Computed values

According to r2SCAN+rVV10//rev-vdW-DF2, H2O* → OH* + H* on Ru(0001) (remark: the same calculation in rev-vdW-DF2 missed its lab check) has an activation energy (Ea) relative to the adsorbed reactant state of 0.87 eV and a transition-state level on the energy profile, with the gas-phase reactant as zero of 0.12 eV.
At the optB88-vdW//rev-vdW-DF2 level, the loss of one Br atom from adsorbed MoO2Br2 to the Mo(110) surface, leaving MoO2Br* and Br*, at a NH precoverage of 7.1 per nm² (simulation cell of 1.12 nm² in the surface plane) (remark: the same calculation in rev-vdW-DF2 missed its lab check on clean surfaces' barriers; the layer rearranges into a higher form than its reference, and a lower one may exist; the layer has a lower arrangement that the search missed; the search may have missed a lower arrangement of the layer) shows an activation energy (Ea) relative to the adsorbed reactant state of 0.62 eV.
At the RPBE//rev-vdW-DF2 level, PF3* → PF2* + F* on Rh(211) shows an activation energy (Ea) relative to the adsorbed reactant state of 1.04 eV and a transition-state level on the energy profile, with the gas-phase reactant as zero of -0.32 eV.